| Compound | Symmetry | System | measured | Theory | Result |
|---|---|---|---|---|---|
| BaIrSiO6 | P312 | - | - | MN15-L | DOS within ~0.2 eV of EF 0.125 states/eV per atom; near-EF spin polarization 66.32 %; largest atomic spin magnetic moment 1.713 μ_B |
| CdBaOSe | No. 186 | - | - | r2SCAN meta-GGA | hole effective mass mh* harmonically averaged over directions 0.474 m_0 |
| Ag2Ca3 | No. 71 | - | - | DFT (PBEsol) | length of lattice vector a 4.611 Å; cell length b 6.698 Å; unit cell dimension c 9.062 Å; mass density 3.986 g/cm3; mean nearest-neighbor separation 3.000 Å |
| CaS | P63/mmc | -1% uniaxial strain along [11-20] | unstrained CaS (Fm-3m): smallest direct gap 5.3 eV | DD-PBE0 | calculated direct gap Eg,dir 4.232 eV |
| ordered Hf0.5Zr0.5N | No. 123 | - | - | r2SCAN meta-GGA | DOS within ~0.2 eV of EF 0.306 states/eV per atom; average Fermi velocity 10.20 10⁵ m/s; direction-averaged Drude plasma frequency 9.107 eV; ab-plane unscreened plasma frequency 9.105 eV; Drude ħω_p (c-axis component) 9.110 eV; ρ0λ averaged over transport directions 6.587 10⁻¹⁶ Ω m² |
| zinc metasilicate (ZnSiO3) | No. 161 | - | - | r2SCAN+D3(BJ)-ATM | hole effective mass mh* harmonically averaged over directions 1.982 m_0; highest phonon frequency at q = 0 for the cell used in the calculation 849.3 cm⁻¹ |
| ordered Hf0.5Ti0.5O2 | No. 12 | - | Hf0.5Ti0.5O2 (orthorhombic, Pbcn): optical gap 3.42 eV (nanostructure, nanocrystalline sputtered film, allowed indirect transition, optical transmission) | DFT-LDA | calculated energy gap 2.6 eV |
| LiNbO3-type ZnGeO3 | R3c | +5.4% shear strain between [1-100] and [11-20] | - | MACE-MPA-0 (machine-learned potential) | strain energy per atom 9.054 meV per atom; tangential stress 5.405 GPa |
| VGeS4 | No. 109 | - | - | HSE12s | DOS within ~0.4 eV of EF 0.372 states/eV per atom |
| Y3Au2In | P4/mmm | -1% biaxial strain in the (100) plane | - | DFT (PBEsol) | softest optical mode frequency at q = 0 (negative if unstable) 47.47 cm⁻¹ |
| ordered ScSb0.5As0.5 | No. 166 | - | - | r2SCAN meta-GGA | ΔHf -1.4 eV per atom |
| TiZrHfS6 | No. 8 | +2.4% axial strain in the [010] direction | - | PET-OMAD-S+D3(BJ) (machine-learned potential) | strain energy per atom 4.339 meV per atom; σ (uniaxial, tension positive) 2.963 GPa |
| BiLi2RbBr5Cl | No. 1 | - | - | r2SCAN meta-GGA | low-frequency dielectric constant 10 |
| ordered Ba0.5Sr0.5SeO4 | No. 164 | - | - | r2SCAN+D3(BJ)-ATM | one-third of the trace of the high-frequency dielectric tensor 2.524; direction-averaged n(0) 1.589; signed birefringence (nε − nω) -0.029 |
| ordered Ba0.5Sr0.5WO4 | No. 82 | - | - | r2SCAN+rVV10 | hole effective mass mh* harmonically averaged over directions 2.615 m_0; ΔE_mix vs. I41/a BaWO4 and I41/a SrWO4 10.25 meV per atom |
| ordered Si0.5Sn0.5 | No. 186 | +1% isotropic strain within the (0001) plane | - | r2SCANh | volume 27 Å3/atom |